amorphous In-Ga-Zn-O (In:Ga:Zn = 1:3:2), In atom (neighbours O at 2.01, 2.04, 2.06 and 2.10 Å; nearest metal Zn at 2.88 Å; 4.49 Å from the defect) at an O vacancy (charge +1; the missing O was bonded to 2 Ga and 1 Zn; nearest metals Ga at 1.7 Å, Zn at 2.9 Å, Ga at 3.0 Å, Ga at 3.1 Å and Ga at 3.3 Å); r²SCAN (remark: not checked against measurements; a learned potential made the glass; this method's Ga and In couplings were 30 to 70% too small in two measured radicals; the isotropic part lacks core polarization; this form is never the stable one in HSE06); A_iso(¹¹⁵In) 258 MHz; principal hyperfine parameter A_ii of ¹¹⁵In (smallest in magnitude) 253 MHz; second-strongest principal hyperfine coupling to the indium-115 nucleus 254 MHz; strongest principal hyperfine coupling to the indium-115 nucleus 268 MHz
amorphous In-Ga-Zn-O (In:Ga:Zn = 1:3:6), In atom (neighbours O at 2.09, 2.13, 2.14, 2.23 and 2.26 Å; nearest metal Zn at 3.26 Å; 2.48 Å from the defect) at an O vacancy (charge +1; the missing O was bonded to 1 In, 2 Ga and 1 Zn; nearest metals Ga at 1.7 Å, Zn at 1.9 Å, In at 2.5 Å, Ga at 2.7 Å and Ga at 3.0 Å); r²SCAN (remark: not checked against measurements; a learned potential made the glass; it may ionize in a larger cell; this method's Ga and In couplings were 30 to 70% too small in two measured radicals; the isotropic part lacks core polarization; this form is never the stable one in HSE06); A_iso(¹¹⁵In) 490 MHz; principal hyperfine parameter A_ii of ¹¹⁵In (smallest in magnitude) 486 MHz; second-strongest principal hyperfine coupling to the indium-115 nucleus 488 MHz; strongest principal hyperfine coupling to the indium-115 nucleus 497 MHz
amorphous InGaZnO4 of low density (5.24 g/cm³), In atom (neighbours O at 2.10, 2.14, 2.18, 2.20, 2.22 and 2.28 Å; nearest metal Ga at 2.86 Å; 4.01 Å from the defect) at an O vacancy (charge +1; the missing O was bonded to 2 In and 1 Ga; nearest metals In at 2.4 Å, In at 2.5 Å, Ga at 3.1 Å, Ga at 3.1 Å and In at 3.5 Å); r²SCAN (remark: not checked against measurements; a learned potential made the glass; this method's Ga and In couplings were 30 to 70% too small in two measured radicals; the isotropic part lacks core polarization; this form is never the stable one in HSE06); A_iso(¹¹⁵In) 155 MHz; principal hyperfine parameter A_ii of ¹¹⁵In (smallest in magnitude) 152 MHz; second-strongest principal hyperfine coupling to the indium-115 nucleus 152 MHz; strongest principal hyperfine coupling to the indium-115 nucleus 162 MHz
amorphous In-Ga-Zn-O (In:Ga:Zn = 1:2:1), In atom (neighbours O at 2.05, 2.15, 2.16, 2.17, 2.31 and 2.42 Å; nearest metal Zn at 3.13 Å; 4.06 Å from the defect) at an O vacancy (charge +1; the missing O was bonded to 3 Ga; nearest metals Ga at 1.8 Å, Ga at 1.8 Å, Ga at 2.4 Å, Ga at 3.3 Å and Zn at 3.4 Å); r²SCAN (remark: not checked against measurements; a learned potential made the glass; this method's Ga and In couplings were 30 to 70% too small in two measured radicals; the isotropic part lacks core polarization; this form is never the stable one in HSE06); A_iso(¹¹⁵In) 18.5 MHz; principal hyperfine parameter A_ii of ¹¹⁵In (smallest in magnitude) 17.2 MHz; second-strongest principal hyperfine coupling to the indium-115 nucleus 17.9 MHz; strongest principal hyperfine coupling to the indium-115 nucleus 20.3 MHz